Calculated properties

- Ge(100)(2×1) with two Cl atoms per dimer (one on each Ge), etch step (*Ge)2(*GeCl)GeCl + HF(g) → (*Ge)2(*GeCl)GeF + HCl(g) (HF replacing Cl), 1.28 nm² surface cell: RPBE//r²SCAN+rVV10 (remark: r2SCAN+rVV10 missed its lab check on barriers) activation barrier (from the adsorbed state) 1.03 eV, transition-state energy (relative to the separated reactants) 1.26 eV, reverse barrier (from the adsorbed products) 0.49 eV, overall barrier (largest rise from any state to a later one, desorption included) 1.26 eV